First-principles data

Crystal, System, Theory, Remark, E_ad (negative values indicate attraction to the surface) [eV]
"Ti(NMe2)4 adsorbed on Si(100)-(2×1), with one F on each dimer atom", "intact molecule, surface coverage 0.85 nm^-2", RPBE-D3//r2SCAN+rVV10, "not checked against measurements; partly dissociated, with a bond stretched by over 18%; at best metastable, as a reacted form is lower in r2SCAN+rVV10", -0.89